formula  space group  system  theory  mean IS (vs. metallic Ir) [mm/s]
Ti2MnIr2AgAl2  P-4m2  193Ir Mössbauer spectroscopy  r2SCAN  1.00
CoNiIr2  I-4m2  193Ir Mössbauer spectrum  r2SCAN  0.75
CoRuIr4  Cmc21  193Ir Mössbauer spectrum  r2SCAN  0.50
Sr2Ir3As4  Fmmm  193Ir Mössbauer spectroscopy  r2SCAN  -0.60
NbV4Ir5  P4/mmm  193Ir Mössbauer spectrum  r2SCAN  1.25
Sr3IrO6  R-3  193Ir Mössbauer spectroscopy  r2SCAN  0.84
La2RhIr3As4  P-4m2  193Ir Mössbauer spectroscopy  r2SCAN  -0.23
HfIr7  Fm-3m  193Ir Mössbauer spectrum  r2SCAN  0.18